Relaxed structures from a DFT study of the etch step *InF2 + *O + HF(g) + H2O(g) → *InF2-F + *O-H + H2O(g) (HF splitting its H-F bond over InF2 and O, with H2O as the proton's relay) on fluorinated bixbyite In2O3(111), with 3.4 bridging F per nm²

They can include metastable forms, forms that only their symmetry keeps from distorting, and reference structures, such as a clean host or a free molecule. Many lattices were held, and may come from another functional. Learned potentials proposed many of the starting structures, and made any amorphous part.

A slab (13 F, 3 H, 48 In and 67 O atoms), relaxed in r2SCAN+rVV10 with the first 43 atoms held:
131
Lattice="14.3236 0 0 -7.1618 12.4046 0 0 0 25" pbc="T T F"
F 4.151 0.143 6.001
F 12.12 3.526 6
F 5.206 8.733 6
F -0.077 6.39 6.285
F 1.662 9.144 6.285
F -1.592 9.274 6.285
O 3.451 6.006 6.653
O -3.689 6.41 6.653
O 0.23 12.391 6.653
O 8.844 3.03 6.839
O 5.36 3.228 6.839
O 7.274 6.145 6.839
O 10.521 0.148 6.889
O 2.026 3.216 6.889
O 8.93 9.039 6.889
In -1.907 5.341 7.19
In 3.485 8.084 7.189
In -1.586 11.382 7.19
In 3.672 1.929 7.34
In 7.034 1.99 7.258
In 10.812 2.217 7.339
In 9.079 5.097 7.258
In 5.366 5.315 7.258
In 6.993 8.256 7.339
In -0.003 8.269 7.433
In 1.715 5.209 7.535
In -3.512 8.311 7.536
In 1.789 11.287 7.535
In 0.351 2.24 7.654
In -5.401 10.977 7.654
In 5.042 11.591 7.654
O 1.878 0.639 7.798
O 12.827 1.309 7.797
O 6.772 10.455 7.797
O -0.246 4.362 8.107
O 3.502 10.012 8.106
O -3.265 10.432 8.107
O 5.278 0.785 8.201
O 11.001 4.179 8.202
O 5.2 7.438 8.201
O -1.668 7.31 8.318
O 1.661 7.307 8.317
O -0.001 10.191 8.318
O 7.305 2.254 9.333
O 5.413 4.943 9.344
O 8.718 5.224 9.329
O 10.543 1.853 9.536
O 7.444 8.221 9.542
O 3.48 2.343 9.566
O 1.937 4.869 9.734
O -3.913 8.287 9.71
O 1.965 11.657 9.708
O 5.261 11.639 9.825
O 0.293 2.011 9.856
O -5.562 11.157 9.852
In 2.054 0.887 10.21
In 5.413 1.293 10.21
In 12.524 1.347 10.152
In 10.498 4.057 10.216
In 5.55 7.059 10.218
In 6.88 10.185 10.164
In 0.004 4.133 10.339
In -3.58 10.327 10.309
In 3.575 10.342 10.313
In 7.157 4.151 10.354
In 8.75 1.214 10.475
In 1.772 6.928 10.488
In 8.895 6.99 10.481
In -2.06 7.389 10.48
In 0.271 10.497 10.476
In 3.8 4.203 10.55
O -0.307 6.237 10.797
O 1.899 9.036 10.776
O -1.603 9.53 10.792
O -1.923 3.397 10.947
O 5.179 9.032 10.954
O -3.27 12.373 10.952
O 6.858 0.055 11.14
O 10.832 5.937 11.144
O 3.758 6.385 11.177
O 5.604 3.057 11.388
O 8.879 3.345 11.391
O 6.988 6.036 11.399
O 12.605 0.917 12.254
O 7.178 10.507 12.308
O 1.723 1.043 12.437
O 9.106 0.855 12.476
O 9.022 7.487 12.489
O -3.886 10.182 12.508
O 3.618 10.674 12.51
O 0.27 3.941 12.56
O 3.364 4.001 12.62
O 1.474 7.029 12.777
O -1.865 7.622 12.842
O 0.377 10.228 12.822
In -0.331 6.032 13.008
In 2.112 9.113 12.98
In -1.751 9.674 12.99
In -1.723 3.056 13.123
In 5.365 9.431 13.126
In -3.677 12.282 13.094
In -0.017 0.032 13.17
In 7.322 0.017 13.34
In 10.655 6.351 13.349
In 10.834 0.188 13.441
In 3.508 6.096 13.363
In 8.977 2.973 13.479
In 5.355 3.264 13.454
In 7.306 6.324 13.481
In 8.742 9.311 13.472
In 1.838 3.023 13.686
O -2.019 5.061 13.778
O 3.79 8.168 13.787
O -1.784 11.601 13.78
O 7.083 2.136 13.932
O 8.967 5.067 13.915
O 5.49 5.303 13.932
O 10.879 2.252 14.034
O 6.923 8.34 14.049
O 3.953 1.753 14.072
F -0.288 1.844 14.294
F -5.521 11.413 14.334
F 5.486 11.479 14.329
F 2.101 5.096 14.63
F 1.941 11.903 14.649
F -4.124 8.153 14.662
H 4.055 1.521 15.049
F 1.808 2.516 15.632
H 2.918 1.69 16.484
O 3.749 1.162 16.581
H 4.257 1.569 17.287

A slab (13 F, 3 H, 48 In and 67 O atoms), relaxed in r2SCAN+rVV10 with the first 43 atoms held:
131
Lattice="14.3236 0 0 -7.1618 12.4046 0 0 0 25" pbc="T T F"
F 4.151 0.143 6.001
F 12.12 3.526 6
F 5.206 8.733 6
F -0.077 6.39 6.285
F 1.662 9.144 6.285
F -1.592 9.274 6.285
O 3.451 6.006 6.653
O -3.689 6.41 6.653
O 0.23 12.391 6.653
O 8.844 3.03 6.839
O 5.36 3.228 6.839
O 7.274 6.145 6.839
O 10.521 0.148 6.889
O 2.026 3.216 6.889
O 8.93 9.039 6.889
In -1.907 5.341 7.19
In 3.485 8.084 7.189
In -1.586 11.382 7.19
In 3.672 1.929 7.34
In 7.034 1.99 7.258
In 10.812 2.217 7.339
In 9.079 5.097 7.258
In 5.366 5.315 7.258
In 6.993 8.256 7.339
In -0.003 8.269 7.433
In 1.715 5.209 7.535
In -3.512 8.311 7.536
In 1.789 11.287 7.535
In 0.351 2.24 7.654
In -5.401 10.977 7.654
In 5.042 11.591 7.654
O 1.878 0.639 7.798
O 12.827 1.309 7.797
O 6.772 10.455 7.797
O -0.246 4.362 8.107
O 3.502 10.012 8.106
O -3.265 10.432 8.107
O 5.278 0.785 8.201
O 11.001 4.179 8.202
O 5.2 7.438 8.201
O -1.668 7.31 8.318
O 1.661 7.307 8.317
O -0.001 10.191 8.318
O 7.293 2.255 9.344
O 5.406 4.938 9.349
O 8.705 5.199 9.328
O 10.55 1.848 9.547
O 7.448 8.209 9.528
O 3.476 2.355 9.571
O 1.93 4.867 9.747
O -3.915 8.291 9.705
O 1.965 11.657 9.71
O 0.294 2.017 9.847
O -5.561 11.129 9.833
O 5.269 11.654 9.839
In 2.067 0.851 10.133
In 6.878 10.171 10.139
In 5.413 1.302 10.215
In 12.533 1.356 10.189
In 10.502 4.045 10.223
In 5.56 7.057 10.208
In -0.014 4.127 10.34
In -3.575 10.321 10.311
In 3.573 10.343 10.314
In 7.139 4.144 10.379
In 8.75 1.216 10.484
In 1.781 6.919 10.496
In 8.898 6.975 10.461
In -2.062 7.396 10.472
In 0.273 10.5 10.476
In 3.797 4.222 10.577
O -0.301 6.237 10.797
O 1.895 9.023 10.788
O -1.595 9.532 10.786
O 5.176 9.033 10.931
O -3.245 12.356 10.922
O -1.924 3.389 10.986
O 6.87 0.063 11.148
O 10.828 5.943 11.106
O 3.772 6.415 11.175
O 5.548 3.065 11.421
O 8.872 3.34 11.399
O 6.993 6.039 11.391
O 1.674 0.891 12.273
O 12.647 0.949 12.33
O 7.187 10.434 12.28
O 9.121 0.865 12.49
O 9.025 7.48 12.468
O -3.874 10.194 12.52
O 3.624 10.687 12.494
O 0.265 3.9 12.6
O 3.26 4.141 12.662
O 1.488 6.978 12.837
O -1.873 7.64 12.821
O 0.388 10.224 12.819
In -0.362 6.048 12.981
In 2.114 9.107 12.984
In -1.741 9.682 12.985
In 5.38 9.417 13.106
In -3.624 12.296 13.089
In 7.148 12.332 13.138
In -1.686 3.059 13.233
In 7.338 0.013 13.349
In 10.634 6.355 13.318
In 1.881 2.749 13.389
In 3.602 6.152 13.381
In 10.843 0.181 13.455
In 8.971 2.96 13.488
In 5.256 3.165 13.515
In 7.309 6.286 13.479
In 8.754 9.285 13.472
O -2.064 5.089 13.675
O 3.807 8.212 13.783
O -1.753 11.595 13.801
O 7.063 2.114 13.926
O 8.975 5.051 13.91
O 5.522 5.231 13.903
O 3.715 1.774 13.992
O 6.928 8.304 14.039
O 10.891 2.239 14.072
F 0.087 1.668 14.343
F -5.55 11.37 14.339
F 5.495 11.426 14.327
F -4.127 8.137 14.663
F 1.959 11.883 14.652
F 2.701 5.674 15.243
O 1.737 3.54 15.488
H 2.203 4.526 15.458
F -0.792 3.742 15.611
H 0.149 3.579 15.7
H 2.247 2.966 16.074

A slab (13 F, 3 H, 48 In and 67 O atoms), relaxed in r2SCAN+rVV10 with the first 43 atoms held:
131
Lattice="14.3236 0 0 -7.1618 12.4046 0 0 0 25" pbc="T T F"
F 4.151 0.143 6.001
F 12.12 3.526 6
F 5.206 8.733 6
F -0.077 6.39 6.285
F 1.662 9.144 6.285
F -1.592 9.274 6.285
O 3.451 6.006 6.653
O -3.689 6.41 6.653
O 0.23 12.391 6.653
O 8.844 3.03 6.839
O 5.36 3.228 6.839
O 7.274 6.145 6.839
O 10.521 0.148 6.889
O 2.026 3.216 6.889
O 8.93 9.039 6.889
In -1.907 5.341 7.19
In 3.485 8.084 7.189
In -1.586 11.382 7.19
In 3.672 1.929 7.34
In 7.034 1.99 7.258
In 10.812 2.217 7.339
In 9.079 5.097 7.258
In 5.366 5.315 7.258
In 6.993 8.256 7.339
In -0.003 8.269 7.433
In 1.715 5.209 7.535
In -3.512 8.311 7.536
In 1.789 11.287 7.535
In 0.351 2.24 7.654
In -5.401 10.977 7.654
In 5.042 11.591 7.654
O 1.878 0.639 7.798
O 12.827 1.309 7.797
O 6.772 10.455 7.797
O -0.246 4.362 8.107
O 3.502 10.012 8.106
O -3.265 10.432 8.107
O 5.278 0.785 8.201
O 11.001 4.179 8.202
O 5.2 7.438 8.201
O -1.668 7.31 8.318
O 1.661 7.307 8.317
O -0.001 10.191 8.318
O 7.305 2.253 9.341
O 5.435 4.938 9.344
O 8.715 5.207 9.334
O 10.549 1.845 9.537
O 7.447 8.223 9.536
O 3.484 2.347 9.551
O 1.937 4.867 9.724
O -3.912 8.287 9.712
O 1.968 11.645 9.711
O 0.287 2.021 9.839
O -5.561 11.14 9.84
O 5.262 11.65 9.842
In 2.057 0.872 10.152
In 5.42 1.306 10.221
In 12.533 1.354 10.161
In 10.486 4.057 10.212
In 5.556 7.059 10.216
In 6.88 10.182 10.163
In -0.004 4.14 10.321
In -3.579 10.328 10.311
In 3.573 10.338 10.323
In 7.149 4.137 10.399
In 8.756 1.208 10.474
In 3.825 4.211 10.522
In 1.781 6.922 10.481
In 8.894 6.984 10.478
In -2.062 7.394 10.484
In 0.268 10.488 10.474
O -0.296 6.252 10.806
O 1.887 9.027 10.805
O -1.605 9.532 10.807
O -1.935 3.402 10.94
O 5.177 9.034 10.947
O -3.257 12.37 10.931
O 6.867 0.042 11.136
O 10.839 5.935 11.147
O 3.752 6.418 11.152
O 5.596 3.041 11.448
O 8.886 3.33 11.401
O 7.011 6.052 11.38
O 1.659 0.978 12.297
O 12.645 0.969 12.313
O 7.166 10.486 12.309
O 9.137 0.837 12.469
O 0.241 3.926 12.53
O 3.341 4.055 12.54
O 9.027 7.492 12.487
O -3.888 10.212 12.522
O 3.631 10.667 12.529
O 1.484 6.979 12.849
O 0.367 10.216 12.85
O -1.871 7.631 12.852
In -0.349 6.03 13.006
In 2.106 9.1 13.001
In -1.77 9.693 13.005
In -1.726 3.069 13.113
In 5.36 9.401 13.124
In -3.681 12.331 13.073
In 14.317 0.007 13.168
In 7.336 0.008 13.32
In 10.644 6.351 13.349
In 3.489 6.065 13.356
In 10.843 0.184 13.468
In 1.871 2.923 13.479
In 8.954 2.957 13.489
In 7.287 6.312 13.474
In 8.741 9.311 13.472
In 5.258 3.214 13.584
O -2.023 5.06 13.788
O 5.462 5.324 13.814
O 3.778 8.149 13.795
O -1.791 11.633 13.818
O 7.065 2.082 13.892
O 8.959 5.06 13.902
O 10.887 2.258 14.047
O 3.629 1.786 14.075
O 6.925 8.334 14.054
F -5.547 11.427 14.341
F 5.5 11.518 14.35
F 0.063 1.877 14.358
F 2.106 4.765 14.663
F -4.118 8.169 14.664
F 1.953 11.899 14.661
H 4.073 1.271 15.525
F 5.323 3.372 15.847
H 5.245 0.495 16.215
H 5.105 2.418 16.213
O 4.592 1.185 16.39

A slab (13 F, 3 H, 48 In and 67 O atoms), relaxed in r2SCAN+rVV10 with the first 43 atoms held:
131
Lattice="14.3236 0 0 -7.1618 12.4046 0 0 0 25" pbc="T T F"
F 4.151 0.143 6.001
F 12.12 3.526 6
F 5.206 8.733 6
F -0.077 6.39 6.285
F 1.662 9.144 6.285
F -1.592 9.274 6.285
O 3.451 6.006 6.653
O -3.689 6.41 6.653
O 0.23 12.391 6.653
O 8.844 3.03 6.839
O 5.36 3.228 6.839
O 7.274 6.145 6.839
O 10.521 0.148 6.889
O 2.026 3.216 6.889
O 8.93 9.039 6.889
In -1.907 5.341 7.19
In 3.485 8.084 7.189
In -1.586 11.382 7.19
In 3.672 1.929 7.34
In 7.034 1.99 7.258
In 10.812 2.217 7.339
In 9.079 5.097 7.258
In 5.366 5.315 7.258
In 6.993 8.256 7.339
In -0.003 8.269 7.433
In 1.715 5.209 7.535
In -3.512 8.311 7.536
In 1.789 11.287 7.535
In 0.351 2.24 7.654
In -5.401 10.977 7.654
In 5.042 11.591 7.654
O 1.878 0.639 7.798
O 12.827 1.309 7.797
O 6.772 10.455 7.797
O -0.246 4.362 8.107
O 3.502 10.012 8.106
O -3.265 10.432 8.107
O 5.278 0.785 8.201
O 11.001 4.179 8.202
O 5.2 7.438 8.201
O -1.668 7.31 8.318
O 1.661 7.307 8.317
O -0.001 10.191 8.318
O 7.305 2.253 9.341
O 5.436 4.938 9.343
O 8.714 5.206 9.334
O 10.548 1.845 9.538
O 3.484 2.347 9.549
O 7.447 8.223 9.535
O 1.936 4.867 9.725
O -3.913 8.288 9.712
O 1.971 11.645 9.712
O 0.287 2.022 9.84
O -5.562 11.14 9.84
O 5.263 11.65 9.843
In 2.058 0.871 10.15
In 5.421 1.304 10.222
In 12.532 1.354 10.161
In 10.484 4.056 10.211
In 5.557 7.059 10.214
In 6.88 10.182 10.161
In -0.006 4.142 10.318
In -3.579 10.329 10.313
In 3.573 10.337 10.323
In 7.148 4.135 10.401
In 8.755 1.206 10.479
In 3.827 4.21 10.52
In 1.782 6.922 10.481
In 8.894 6.983 10.475
In -2.063 7.395 10.482
In 0.269 10.49 10.478
O -0.296 6.255 10.806
O 1.889 9.025 10.806
O -1.605 9.531 10.803
O -1.937 3.403 10.939
O 5.178 9.034 10.947
O -3.259 12.371 10.933
O 6.873 0.045 11.136
O 10.84 5.935 11.146
O 3.753 6.418 11.151
O 8.887 3.331 11.402
O 7.011 6.051 11.378
O 5.592 3.039 11.451
O 1.661 0.978 12.296
O 12.647 0.973 12.315
O 7.165 10.486 12.308
O 9.134 0.84 12.477
O 0.234 3.928 12.528
O 3.342 4.055 12.537
O 9.024 7.492 12.484
O -3.895 10.212 12.521
O 3.636 10.667 12.529
O 0.372 10.214 12.849
O 1.487 6.972 12.855
O -1.874 7.631 12.851
In -0.353 6.035 13.003
In 2.108 9.1 13.003
In -1.768 9.692 12.999
In -1.731 3.072 13.111
In 5.361 9.401 13.122
In -3.674 12.332 13.083
In 14.318 0.007 13.165
In 7.332 0.013 13.337
In 10.642 6.353 13.348
In 3.493 6.064 13.352
In 10.843 0.184 13.47
In 1.866 2.923 13.455
In 8.955 2.96 13.49
In 7.288 6.313 13.471
In 8.74 9.311 13.468
In 5.257 3.207 13.593
O -2.024 5.063 13.791
O 5.464 5.322 13.809
O 3.779 8.148 13.795
O -1.788 11.632 13.773
O 7.066 2.095 13.886
O 8.96 5.062 13.904
O 3.612 1.79 14.095
O 10.888 2.259 14.051
O 6.925 8.335 14.054
F -5.551 11.433 14.346
F 0.076 1.872 14.368
F 5.503 11.523 14.352
F 2.122 4.735 14.68
F -4.127 8.162 14.666
F 1.964 11.893 14.661
H 3.734 1.487 15.633
F 5.269 3.429 15.858
H 4.778 2.633 16.318
O 4.051 1.539 16.6
H 3.285 1.745 17.147

A slab (13 F, 3 H, 48 In and 67 O atoms), relaxed in r2SCAN+rVV10 with the first 43 atoms held:
131
Lattice="14.3236 0 0 -7.1618 12.4046 0 0 0 25" pbc="T T F"
F 4.151 0.143 6.001
F 12.12 3.526 6
F 5.206 8.733 6
F -0.077 6.39 6.285
F 1.662 9.144 6.285
F -1.592 9.274 6.285
O 3.451 6.006 6.653
O -3.689 6.41 6.653
O 0.23 12.391 6.653
O 8.844 3.03 6.839
O 5.36 3.228 6.839
O 7.274 6.145 6.839
O 10.521 0.148 6.889
O 2.026 3.216 6.889
O 8.93 9.039 6.889
In -1.907 5.341 7.19
In 3.485 8.084 7.189
In -1.586 11.382 7.19
In 3.672 1.929 7.34
In 7.034 1.99 7.258
In 10.812 2.217 7.339
In 9.079 5.097 7.258
In 5.366 5.315 7.258
In 6.993 8.256 7.339
In -0.003 8.269 7.433
In 1.715 5.209 7.535
In -3.512 8.311 7.536
In 1.789 11.287 7.535
In 0.351 2.24 7.654
In -5.401 10.977 7.654
In 5.042 11.591 7.654
O 1.878 0.639 7.798
O 12.827 1.309 7.797
O 6.772 10.455 7.797
O -0.246 4.362 8.107
O 3.502 10.012 8.106
O -3.265 10.432 8.107
O 5.278 0.785 8.201
O 11.001 4.179 8.202
O 5.2 7.438 8.201
O -1.668 7.31 8.318
O 1.661 7.307 8.317
O -0.001 10.191 8.318
O 7.281 2.263 9.348
O 8.712 5.201 9.331
O 5.405 4.939 9.358
O 10.53 1.842 9.536
O 7.46 8.221 9.527
O 3.472 2.36 9.577
O 1.948 4.872 9.74
O -3.901 8.286 9.711
O 1.961 11.647 9.715
O 0.285 2.015 9.831
O -5.559 11.132 9.833
O 5.261 11.646 9.831
In 2.054 0.861 10.149
In 6.881 10.181 10.145
In 5.399 1.315 10.225
In 12.523 1.352 10.152
In 10.478 4.048 10.213
In 5.584 7.063 10.199
In -0.007 4.135 10.316
In -3.574 10.327 10.313
In 3.573 10.336 10.314
In 7.128 4.144 10.396
In 8.735 1.211 10.48
In 1.789 6.923 10.482
In 8.913 6.981 10.467
In -2.046 7.391 10.483
In 0.265 10.498 10.482
In 3.802 4.215 10.604
O -0.271 6.258 10.816
O 1.891 9.016 10.808
O -1.599 9.525 10.802
O -1.943 3.392 10.935
O 5.182 9.033 10.94
O -3.262 12.362 10.927
O 6.857 0.06 11.141
O 10.857 5.929 11.135
O 3.778 6.444 11.148
O 8.864 3.338 11.403
O 7.034 6.063 11.367
O 5.538 3.068 11.461
O 1.635 0.934 12.285
O 12.619 0.936 12.285
O 7.181 10.468 12.285
O 9.103 0.858 12.486
O 0.255 3.896 12.483
O 9.067 7.487 12.48
O -3.877 10.206 12.523
O 3.625 10.684 12.494
O 3.264 4.194 12.699
O -1.837 7.614 12.849
O 0.378 10.222 12.83
O 1.533 6.968 12.93
In -0.305 6.003 13.007
In 2.113 9.12 12.998
In -1.755 9.674 13.002
In -1.704 3.045 13.115
In 5.392 9.442 13.108
In -3.652 12.32 13.094
In 7.133 12.379 13.148
In 7.317 0.02 13.348
In 3.675 6.199 13.316
In -3.629 6.342 13.341
In 10.829 0.187 13.441
In 1.845 2.821 13.444
In 8.961 2.964 13.491
In 7.371 6.314 13.454
In 8.765 9.304 13.472
In 5.242 3.183 13.603
O -1.984 5.044 13.783
O 5.579 5.297 13.793
O 3.816 8.242 13.832
O -1.77 11.601 13.794
O 7.063 2.117 13.932
O 9.023 5.059 13.911
O 3.658 1.796 13.954
O 10.892 2.251 14.036
O 6.947 8.328 14.036
F -0.047 1.806 14.312
F -5.564 11.401 14.336
F 5.491 11.466 14.332
F 1.964 11.869 14.647
F -4.091 8.155 14.662
F 1.385 4.097 15.084
H 2.327 4.969 15.419
O 3.191 5.584 15.492
H 4.279 4.496 15.836
F 4.783 3.666 15.883
H 3.049 6.312 16.107

A slab (13 F, 1 H, 48 In and 66 O atoms), relaxed in r2SCAN+rVV10 with the first 43 atoms held:
128
Lattice="14.3236 0 0 -7.1618 12.4046 0 0 0 25" pbc="T T F"
F 4.151 0.143 6.001
F 12.12 3.526 6
F 5.206 8.733 6
F -0.077 6.39 6.285
F 1.662 9.144 6.285
F -1.592 9.274 6.285
O 3.451 6.006 6.653
O -3.689 6.41 6.653
O 0.23 12.391 6.653
O 8.844 3.03 6.839
O 5.36 3.228 6.839
O 7.274 6.145 6.839
O 10.521 0.148 6.889
O 2.026 3.216 6.889
O 8.93 9.039 6.889
In -1.907 5.341 7.19
In 3.485 8.084 7.189
In -1.586 11.382 7.19
In 3.672 1.929 7.34
In 7.034 1.99 7.258
In 10.812 2.217 7.339
In 9.079 5.097 7.258
In 5.366 5.315 7.258
In 6.993 8.256 7.339
In -0.003 8.269 7.433
In 1.715 5.209 7.535
In -3.512 8.311 7.536
In 1.789 11.287 7.535
In 0.351 2.24 7.654
In -5.401 10.977 7.654
In 5.042 11.591 7.654
O 1.878 0.639 7.798
O 12.827 1.309 7.797
O 6.772 10.455 7.797
O -0.246 4.362 8.107
O 3.502 10.012 8.106
O -3.265 10.432 8.107
O 5.278 0.785 8.201
O 11.001 4.179 8.202
O 5.2 7.438 8.201
O -1.668 7.31 8.318
O 1.661 7.307 8.317
O -0.001 10.191 8.318
O 7.286 2.261 9.341
O 5.407 4.939 9.348
O 8.708 5.222 9.331
O 10.529 1.842 9.525
O 7.451 8.218 9.542
O 3.477 2.347 9.581
O 1.938 4.866 9.735
O -3.901 8.283 9.714
O 1.964 11.658 9.706
O 5.266 11.641 9.829
O 0.289 2.008 9.851
O -5.558 11.155 9.853
In 12.518 1.347 10.149
In 2.053 0.885 10.214
In 5.405 1.303 10.216
In 10.472 4.056 10.207
In 5.561 7.056 10.213
In 6.887 10.184 10.165
In -0.031 4.149 10.299
In -3.57 10.323 10.313
In 3.583 10.344 10.308
In 7.14 4.152 10.367
In 8.741 1.212 10.476
In 1.77 6.933 10.477
In 8.905 6.988 10.485
In -2.043 7.377 10.494
In 0.275 10.498 10.478
In 3.792 4.205 10.58
O -0.293 6.238 10.814
O 1.919 9.044 10.759
O -1.593 9.519 10.796
O 12.361 3.387 10.915
O 5.188 9.028 10.955
O -3.269 12.371 10.958
O 6.854 0.064 11.141
O 10.836 5.932 11.145
O 3.768 6.377 11.166
O 5.561 3.075 11.419
O 8.865 3.339 11.393
O 6.991 6.038 11.406
O 12.627 0.931 12.271
O 7.189 10.511 12.31
O 1.738 1.05 12.448
O 0.191 3.903 12.443
O 9.12 0.841 12.472
O 9.038 7.481 12.493
O -3.87 10.177 12.51
O 3.652 10.675 12.512
O 3.318 4.047 12.715
O 1.516 7.063 12.731
O 0.402 10.232 12.8
O -1.816 7.594 12.864
In 2.136 9.133 12.967
In -1.724 9.64 12.996
In -1.76 3.062 13.089
In -0.247 5.989 13.08
In 5.385 9.428 13.126
In -3.637 12.269 13.109
In 0.001 0.035 13.179
In 7.327 0.015 13.345
In 3.49 6.124 13.33
In 10.842 0.183 13.449
In -3.638 6.347 13.35
In 8.986 2.974 13.48
In 5.36 3.262 13.505
In 7.317 6.321 13.486
In 8.761 9.307 13.469
In 1.69 3.05 13.599
O -1.996 5.049 13.786
O 3.801 8.17 13.801
O -1.75 11.548 13.787
O 7.109 2.14 13.918
O 8.982 5.068 13.913
O 5.473 5.319 13.931
O 10.88 2.245 14.042
O 6.94 8.34 14.049
O 4.147 1.637 14.101
F -0.214 1.906 14.305
F -5.507 11.414 14.336
F 5.512 11.5 14.339
F 1.503 5.13 14.465
F 1.958 11.883 14.645
F -4.097 8.155 14.657
H 3.545 1.858 14.864
F 2.246 2.461 15.447
